Computed values

[MACE-MPA-0+D3(BJ) (machine-learned potential)] Mg₂Cd₂STe₃ (P1, no. 1), Bi-for-Te substitution (next to 3 Cd and 1 Mg), 1 in 12: substitution energy E_sub = 1.61 eV
[TASK] MgYPd₂(110) surface (P4/mmm, no. 123), 7.1 Å film: DOS near EF (about ±0.2 eV) = 0.434 states/eV per atom